Computed values

crystal, space group, method, remark, ΔHf [eV atom⁻¹]
Sc2FeGa4Sn2, No. 139, DFT-r2SCAN, -, -0.39
NbWTa2Te8, No. 25, PET-OMat-S (machine-learned potential), doubtful: it includes the strain energy of another functional's geometry, -0.30
ordered CsInAs0.75P0.25, No. 1, MACE-MPA-0 (machine-learned potential), -, -0.41
BaMgZnBi2, No. 36, MACE-MPA-0 (machine-learned potential), -, -0.45
YAgCuCd, No. 216, DFT-PBEsol, -, -0.24
Hf2Re3Fe, No. 166, MACE-MPA-0 (machine-learned potential), -, -0.35
Na3ClI2, No. 44, MACE-MPA-0 (machine-learned potential), doubtful: it relaxed to a cell whose proportions differ from the given one's by over 8%, -1.51
Pd4PtNi5, No. 12, SevenNet-0 (machine-learned potential), -, 0.03